r2SCAN run on 4H-carborundum, Mg_{Si}, 4H polytype, charge -2, C3v symmetry, atom: the defect's Mg, with 4 C as neighbours finished: Einstein frequency along the stiffest axis (all other atoms fixed) = 411 cm^-1, ν̃_E (intermediate-stiffness axis, all other atoms fixed) = 410 cm^-1, single-atom vibrational frequency in the softest direction with all other atoms frozen = 389 cm^-1
r2SCAN run on β-trisilicon tetranitride, Si_{i}, charge -2, Cs symmetry, atom: the defect's Si, with 2 N and 4 Si as neighbours finished: Einstein frequency along the stiffest axis (all other atoms fixed) = 424 cm^-1, ν̃_E (intermediate-stiffness axis, all other atoms fixed) = 298 cm^-1, single-atom vibrational frequency in the softest direction with all other atoms frozen = 265 cm^-1
r2SCAN run on α-Al2O3 [R-3c], C on O's site next to Ga on Al's site, charge +2, C1 symmetry, atom: the defect's C, with 2 O, 1 Ga and 2 Al as neighbours finished: Einstein frequency along the stiffest axis (all other atoms fixed) = 863 cm^-1, ν̃_E (intermediate-stiffness axis, all other atoms fixed) = 727 cm^-1, single-atom vibrational frequency in the softest direction with all other atoms frozen = 621 cm^-1
HSE06 at r2SCAN's lattice run on monoclinic zirconium oxide, N_{O}-Ge_{Zr} associate, charge -1, at a 4-fold site of O, C1 symmetry, atom: the defect's N, with 1 Ge, 3 Zr and 3 O as neighbours finished: Einstein frequency along the stiffest axis (all other atoms fixed) = 681 cm^-1